Computed values

Formula	Symmetry	Method	Result
bismuth nickel vanadium oxide BiNiV2O8	P-3m1, trigonal	r2SCAN+U	shear elastic modulus 33.7 GPa; tensile modulus 90.9 GPa; lateral contraction ratio ν 0.35; mass per unit volume 4.99 g/cc; bulk modulus B 100 GPa; universal anisotropy index A^U 0.44
rubidium strontium uranium bromide RbSrUBr6	P-31c, trigonal	r2SCAN+U	Sr quadrupolar coupling constant C_Q (absolute value) 7.53 MHz; highest NQR transition frequency for Sr 1.25 MHz; zz component of the Br electric-field-gradient tensor in its principal axis system -6.76 ×10²¹ V/m²; asymmetry parameter η of the Br EFG tensor 0.71; Br quadrupolar coupling constant C_Q (absolute value) 50.4 MHz; highest NQR transition frequency for Br 27.3 MHz